DFT results

[r²SCAN+U] CaNiTi2O6 [C2/c]: V/N = 12.0 Å³ per atom
[r2SCAN] AlTl2LiF6 [Fm-3m, #225]: V/N = 13.5 Å³ per atom
[r2SCAN] Ni3Ca2Ge [P63/mmc, #194]: V/N = 15.9 Å³ per atom
[r²SCAN+rVV10] C10H12MnN2O8S2 [P21/c, #14]: V/N = 9.8 Å³ per atom
[r²SCAN+U] SrCo2P2O8 [P-1, #2]: V/N = 11.8 Å³ per atom
[r2SCAN] Re2VSe4 [P1, #1]: V/N = 21.2 Å³ per atom
[r2SCAN] InIr6La12 [Im-3, #204]: V/N = 30.0 Å³ per atom
[r²SCAN+U] SnHfFe2O6 [P1, #1]: V/N = 11.7 Å³ per atom